First-principles data

Hf2ScSi2 in P4/mbm, #127 was studied in PBEsol (remark: without LO-TO splitting), where its highest optical phonon frequency at Γ equals 406 cm⁻¹. Within HSE06, a neutral Mg monovacancy (V_Mg) in Au4ScMg2Sr in R-3m, #166 (32-atom cell, from the pure elements) (remark: doubtful: it includes the strain energy of another functional's geometry) is found to have a formation enthalpy of 1.64 eV. Ga2Mg4Sr in Cmmm, #65 was studied in HISS, where its calculated bandgap equals 0.00 eV. Within vdW-DF-cx, AgNCO in P2_1/m, #11 is found to have a calculated maximum bandgap in the neighbourhood of the Fermi energy of 3.177 eV and a calculated HOMO-LUMO gap of 3.177 eV. A Pb atom occupying a Cd lattice site (Pb_Cd) in NaCl-type CdSe (1 in 16) was studied in SevenNet-0 (machine-learned potential), where its energy of substitution equals -0.10 eV. A neutral H interstitial in Mo7RuN8 in P3m1 (32-atom cell) was studied in PBEsol, where its mean density of states in a window of roughly ±0.4 eV centred on EF equals 0.363 states/eV per atom. A neutral S monovacancy (V_S) (next to 1 Hf and 2 Zr) in a sheet of Zr2HfS3Se3 (27-atom cell) was studied in r2SCAN, where its thickness between the outermost atoms equals 3.200 Å, its average nearest-neighbor outward relaxation at the defect site equals 0.345 Å and its greatest distance moved by any host atom equals 0.354 Å. Within r2SCAN+SOC, a Ti atom occupying a Zr lattice site (Ti_Zr) (site 1 of 2) in TaZr4Hf3N8 in R-3m, #166 (1 in 8) is found to have a mean density of states in a window of roughly ±0.4 eV centred on EF of 0.336 states/eV per atom. A neutral S monovacancy (V_S) in TaZrHfS6 in P312, #149 (27-atom cell) was studied in HSE06+D3(BJ), where its mean density of states in a window of roughly ±0.4 eV centred on EF equals 0.310 states/eV per atom. Within r2SCAN, the (110) PtSr2H6 surface in Cmce, #64 (7.7 Å film) is found to have an electron affinity of 1.70 eV. Within BEEF-vdW, Zn3Ru in I4/mmm, #139 is found to have a mean density of states in a window of roughly ±0.2 eV centred on EF of 0.454 states/eV per atom. Within HSE06, the (001) Pd4Te surface in P-42_1c, #114 (8.6 Å film) is found to have a vacuum work function of 4.82 eV. the (010) Zn2Ir3Y3Mg surface in Amm2, #38 (18.3 Å film) was studied in PBEsol, where its γ_surf equals 1.55 J m-2. Within r2SCAN, a neutral Lu-on-Ba antisite (Lu_Ba) in double perovskite IrLuBa2O6 (30-atom cell) is found to have a mean density of states in a window of roughly ±0.4 eV centred on EF of 0.298 states/eV per atom, a spin polarisation of the electronic states near the Fermi level of -83.70 %, a total magnetization of the cell of 5 μ_B and a maximum spin magnetic moment on a single atom of 0.860 μ_B. In substituting for Al (site 1 of 6) in RuCu3Al6 in P3m1 (1 in 18) was studied in HSE06, where its mean density of states in a window of roughly ±0.4 eV centred on EF equals 0.178 states/eV per atom. Within PBEsol, a neutral Y monovacancy (V_Y) (site 2 of 3) in Au4RhY5 in P4/mmm, #123 (40-atom cell, from the pure elements) (remark: doubtful) is found to have a formation enthalpy of 2.42 eV.